Calculations on rhombohedral TlInI$_2$ in R-3m, no. 166 with HSE06+D3 yield a net magnetic moment of 0.00 μB per atom.
With r2SCAN meta-GGA, we obtain for YTa3S6 in R32 a net magnetic moment of 0.00 μB per atom.
With DFT (PBEsol), we obtain for cubic SrHg$_2$Cd in Fm-3m, no. 225 a net magnetic moment of 0.00 μB per atom.
Calculations on orthorhombic HfRhSi in Pnma, no. 62 with DFT (PBEsol) yield a net magnetic moment of 0.00 μB per atom.
Calculations on rhombohedral Ba$_2$SbCl in R-3m, no. 166 with r2SCAN meta-GGA yield a net magnetic moment of 0.00 μB per atom.
Calculations on tetragonal CsTi$_2$Bi$_2$N in P4/mmm, no. 123 with r2SCAN+rVV10 yield a net magnetic moment of 0.00 μB per atom.
With BEEF-vdW, we obtain for monoclinic Sr$_2$ZnMoN$_4$ in P2$_1$/m, no. 11 a net magnetic moment of 0.00 μB per atom.
Calculations on tetragonal NiGe$_3$P$_4$ in I-42m, no. 121 with r2SCAN meta-GGA yield a net magnetic moment of 0.00 μB per atom.
With r2SCAN meta-GGA, we obtain for rhombohedral YF$_3$ in R-3c, no. 167 a net magnetic moment of 0.00 μB per atom.
With r2SCAN meta-GGA, we obtain for orthorhombic NbO$_2$F in Pma2, no. 28 a net magnetic moment of 0.00 μB per atom.
Calculations on tetragonal Ca$_2$TlGe$_2$ in P4/mbm, no. 127 with r2SCAN meta-GGA yield a net magnetic moment of 0.00 μB per atom.
Calculations on V2Ru in P-3m1 with r2SCAN meta-GGA yield a net magnetic moment of 0.00 μB per atom.
Calculations on rhombohedral Cu$_2$PtBr$_6$ in R-3, no. 148 with r2SCAN+rVV10 yield a net magnetic moment of 0.00 μB per atom.
With r2SCAN+rVV10, we obtain for rhombohedral PtTe in R-3m, no. 166 a net magnetic moment of 0.00 μB per atom.
Calculations on trigonal NaCaSbTe$_3$ in P3m1, no. 156 with r2SCAN meta-GGA yield a net magnetic moment of 0.00 μB per atom.
With r2SCAN meta-GGA, we obtain for Ba2EuS7 in C2 (remark: the magnetic order is undecided) a net magnetic moment of 0.70 μB per atom.